Computed values

We ran r²SCAN on HSE06 geometries on the complex formed by an Y-on-Hf substitution and the H interstitial in ferroelectric orthorhombic HfO₂ (charge +1, spin 1/2, about C1 symmetry, nucleus: O with 3 Hf at 2.08 to 2.18 Å and 1 Y at 3.06 Å, 2.72 Å from the atom with the most spin) (remark: the electron may be partly the host's own; in a test radical the isotropic part was over 25% off the all-electron value) and found that its isotropic ¹⁷O hyperfine coupling a is -11.7 MHz and its axial ¹⁷O hyperfine coupling b (A∥ = a + 2b) is -11.5 MHz.